DFT results

According to DD-RSH-CAM, a Hf-for-Al substitution in GaAl7N8 in Cm (ordered compound, not a random alloy, Wyckoff site 4b, 4 × N at d_avg = 1.89 Å) (remark: a lower state may be missing; this method missed its lab check on levels) has a luminescence band width at room temperature for capture of a hole by the defect with charge 0 of 0.71 eV.
At the DD-RSH-CAM level, a Sb-for-In substitution in InAl7N8 in Cm (ordered phase of the alloy) (remark: a charge may not be stable) shows a luminescence band width at room temperature for capture of a hole by the defect with charge +1 of 0.72 eV.
At the DD-RSH-CAM level, a H interstitial defect in 2H-molybdenum diselenide (remark: not checked against measurements) shows a luminescence band width at room temperature for capture of a hole by the defect with charge 0 of 0.35 eV.
At the HSE06 level, an Al interstitial defect in zinc-blende indium phosphide (remark: a lower state may be missing; this method missed its lab check on levels) shows a luminescence band width at room temperature for capture of a hole by the defect with charge +2 of 0.23 eV.
At the HSE06 level, O on N's site in ScAl7N8 in Cm (an ordered alloy, on the 2a site with 3 Al + 1 Sc neighbours at a mean 1.92 Å) (remark: a lower state may be missing; a charge may not be stable; this method missed its lab check on levels) shows a luminescence band width at room temperature for capture of a hole by the defect with charge 0 of 0.74 eV.
At the DD-RSH-CAM level, a B-for-Y substitution in C-type yttrium oxide (site 8a, first coordination shell 6 × O, average site–O distance 2.28 Å) shows an emission linewidth at room temperature for electron capture by the +1 charge state of 0.73 eV.
At the HSE06 level, Cd on Si's site in 4H-SiC in P63mc (on the 2b site with 4 C neighbours at a mean 1.89 Å) shows an emission linewidth at room temperature for electron capture by the -1 charge state of 0.41 eV.
According to DD-RSH-CAM, a F-for-Se substitution in cristobalite-like germanium diselenide in I-42d (remark: this method missed its lab check on levels) has an emission linewidth at room temperature for electron capture by the 0 charge state of 0.47 eV.
At the DD-RSH-CAM level, a Sc-for-Ca substitution in fluorite calcium fluoride (remark: this method missed its lab check on levels) shows a luminescence band width at room temperature for capture of a hole by the defect with charge 0 of 0.86 eV.
At the DD-RSH-CAM level, a Mg-for-B substitution in boron nitride in F-43m (remark: this method missed its lab check on levels) shows an emission linewidth at room temperature for electron capture by the 0 charge state of 0.64 eV.
At the DD-RSH-CAM level, a Ni-for-W substitution in 2H-tungsten diselenide in P6_3/mmc (remark: this method missed its lab check on levels) shows an emission linewidth at room temperature for electron capture by the 0 charge state of 0.17 eV.
According to DD-RSH-CAM, a Ta-for-Hf substitution in HZO in P2_1 (ordered phase of the alloy) (remark: this method missed its lab check on levels) has a luminescence band width at room temperature for capture of a hole by the defect with charge 0 of 0.69 eV.
According to DD-RSH-CAM, a Ge-for-S substitution in 2H-molybdenum disulfide has a luminescence band width at room temperature for capture of a hole by the defect with charge -2 of 0.18 eV.
According to HSE06, an As-for-Se substitution in zinc-blende ZnSe in F-43m (remark: not checked against measurements) has an emission linewidth at room temperature for electron capture by the 0 charge state of 0.34 eV.
At the DD-RSH-CAM level, Mo on Ge's site in alpha-quartz GeO2 in P3121 shows an emission linewidth at room temperature for electron capture by the +2 charge state of 0.91 eV.
According to HSE06, an Ag-for-Hf substitution in monoclinic hafnium oxide has a luminescence band width at room temperature for capture of a hole by the defect with charge -3 of 0.67 eV.
At the DD-RSH-CAM level, a Si-for-O substitution in wurtzite beryllium oxide in P6_3mc shows a luminescence band width at room temperature for capture of a hole by the defect with charge 0 of 0.88 eV.
At the DD-RSH-CAM level, a Ce-for-Si substitution in α-quartz silica (remark: not checked against measurements) shows a luminescence band width at room temperature for capture of a hole by the defect with charge -1 of 0.91 eV.
According to DD-RSH-CAM, a Co interstitial defect in boron carbide in Cm (remark: a lower state may be missing; this method missed its lab check on levels) has a luminescence band width at room temperature for capture of a hole by the defect with charge 0 of 0.46 eV.
According to DD-RSH-CAM, a W-for-Zr substitution in polar orthorhombic zirconia has a luminescence band width at room temperature for capture of a hole by the defect with charge +1 of 0.73 eV.
According to HSE06, a Ru-for-Si substitution in sinoite (disilicon dinitride oxide) has a luminescence band width at room temperature for capture of a hole by the defect with charge -1 of 0.75 eV.
According to HSE06, a Zr-for-Cd substitution in zinc-blende cadmium sulfide in F-43m has a luminescence band width at room temperature for capture of a hole by the defect with charge +1 of 0.37 eV.
At the DD-RSH-CAM level, a Si-for-As substitution in cubic aluminum arsenide (remark: this method missed its lab check on levels) shows an emission linewidth at room temperature for electron capture by the 0 charge state of 0.31 eV.
At the HSE06 level, a Mo interstitial defect in corundum-type gallium oxide (remark: a lower state may be missing; the guest may have taken a host atom's site; this method missed its lab check on levels) shows a luminescence band width at room temperature for capture of a hole by the defect with charge +3 of 0.68 eV.